α-Al2O3 (R-3c), Hf on Al's site next to N on O's site, charge -1, spin 1/2, about C1 symmetry, nucleus: Al with 6 O at 1.85 to 2.00 Å, 3.46 Å from the atom with the most spin | HSE06 (remark: the isotropic part lacks core polarization) | principal ²⁷Al hyperfine coupling of smallest magnitude: 21.0 MHz | aluminum-27 A-tensor principal value ranked second by magnitude: 21.5 MHz | ²⁷Al principal hyperfine constant Aii (largest in magnitude): 25.2 MHz